AuCuInSn$_3$ in P3m1, neutral vacant Cu site (next to 2 In and 6 Sn), 36-atom host supercell / r²SCAN-L / density of electronic states g(E) within roughly 0.4 eV on either side of the Fermi level 0.420 states/eV per atom
Zr$_3$Se$_2$ in I4/mmm, (1 0 0) surface, 5.5-Å-thick slab / r²SCAN+SOC (remark: doubtful: it includes the strain energy of another functional's geometry) / surface energy per unit area 1.58 J/m²
ZrSnSe2S2 in P-4, neutral Sn vacancy (next to 4 Se), 24-atom cell / PBE0@PBE / calculated largest eigenvalue gap in the neighborhood of the Fermi level 2.095 eV / calculated gap between the highest occupied and lowest unoccupied levels 2.095 eV
Ti$_4$CSb$_2$, (001) thin film, approximately 14 Å thick, indexed in the unit cell of the ordered structure / HSE06 hybrid DFT / calculated band-gap energy 0.00 eV